Computed values

Crystal & Space group & Theory & Bulk modulus [GPa] \\
\hline
monoclinic ScBi$_{2}$SbTe$_{6}$ & No. 6 & PET-OMAD-S+D3(BJ) (machine-learned potential) & 44 \\
monoclinic Hg$_{3}$S$_{2}$Te & No. 9 & Stillinger-Weber (force field) & 57 \\